Computed values

| Formula | Space group | Method | Energy relative to the composition-weighted average of CsGeSb and CsPbSb in their P63mc forms [meV per atom] | m_h* (harmonic average over directions) [m0] |
|---|---|---|---|---|
| Cs2PbGeSb2 | Cm | DFT (PBEsol) | 13.59 | 0.213 |